Computed values

Q: What does rev-vdW-DF2//r2SCAN+rVV10 give for Ta(NMe2)5 adsorbed on α-cristobalite SiO2(101) with 2.4 OSiMe3 and 2.4 OH per nm² (associative (non-dissociative) adsorption at 0.61 nm⁻²) (remark: not checked against measurements; one of several forms of this termination)?
A: The adsorption energy (negative if bound) is -0.58 eV.

Q: What does CCSD(T)-corrected RPA+rSE//r2SCAN+rVV10 give for NH3 on the Si(100)-(2×1):Cl surface, one Cl on every dimer atom (associative (non-dissociative) adsorption at 0.85 nm⁻²) (remark: not checked against measurements)?
A: The adsorption energy (negative if bound) is -0.17 eV.

Q: What does HSE06-D3//r2SCAN+rVV10 give for HCl adsorbed on zinc-blende ZnS(110), with one H2S for each top Zn, a third of them split into SH and H (coverage 0.82 per nm², intact) (remark: not checked against measurements; the surface is metastable, as it has a lower form; at best metastable, as a reacted form is lower in r2SCAN+rVV10)?
A: The adsorption energy (negative if bound) is -0.47 eV.

Task: estimate the r2SCAN+rVV10 result for Re(0001) with adsorbed AlCl3 and no other surface species or termination layer (associative (non-dissociative) adsorption at 0.95 nm⁻²) (remark: this method missed its lab check; counts from the monomer, though the vapour can be largely dimers).
Answer: adsorption energy (negative if bound) -2.63 eV

Q: What does rev-vdW-DF2 give for Cu(acac)2 adsorbed on Al-terminated θ-CuAl2(001) precovered with 5.5 C2H5 per nm² (1.83 nm² cell, acac: acetylacetonate) (remark: this method missed its lab check on clean surfaces; the surface itself rearranges; it may split as it lands)?
A: The adsorption energy (negative if bound) is -0.82 eV.

Q: What does HSE06-D3//r2SCAN+rVV10 give for SiMe3(NMe2) adsorbed on bare GaAs(110) (coverage 0.74 per nm², intact) (remark: the same calculation in r2SCAN+rVV10 missed its lab check)?
A: The adsorption energy (negative if bound) is -1.19 eV.

Q: What does r2SCAN+rVV10 give for W(CO)6 on hydroxylated bixbyite Y2O3(111) with 3.1 bridging OH per nm² (associative (non-dissociative) adsorption at 0.52 nm⁻²) (remark: not checked against measurements)?
A: The adsorption energy (negative if bound) is -1.63 eV.

Task: estimate the rev-vdW-DF2 result for CpH adsorbed on Cu(111) (remark: this method missed its lab check).
Answer: adsorption energy (negative if bound) -0.61 eV and formation energy (against CH4(g) and H2(g)) 5.39 eV

Task: estimate the r2SCAN+rVV10 result for C2H4 on AlN(0001) terminated by a 3:1 mix of NH2 and NH3 on the top Al atoms (associative (non-dissociative) adsorption at 1.00 nm⁻²) (remark: not checked against measurements; the slab has an unscreened polarization field).
Answer: adsorption energy (negative if bound) -0.23 eV

Q: What does rev-vdW-DF2//r2SCAN+rVV10 give for SiHMe3 adsorbed on bare Ge(100), with buckled dimers (p(2×2)) (associative (non-dissociative) adsorption at 0.78 nm⁻²) (remark: the same calculation in r2SCAN+rVV10 missed its lab check)?
A: The adsorption energy (negative if bound) is -0.62 eV.

Q: What does rev-vdW-DF2//r2SCAN+rVV10 give for OH adsorbate on a fluorinated α-Al2O3(0001) slab, 15.3 bridging F atoms/nm² (associative (non-dissociative) adsorption at 0.73 nm⁻²) (remark: not checked against measurements)?
A: The adsorption energy (negative if bound) is -0.11 eV.

Q: What does optB88-vdW//rev-vdW-DF2 give for Ru(0001) with adsorbed AlH3 (remark: the same calculation in rev-vdW-DF2 missed its lab check)?
A: The adsorption energy (negative if bound) is -3.53 eV and the formation energy (against Al(s) and H2(g)) is -2.32 eV.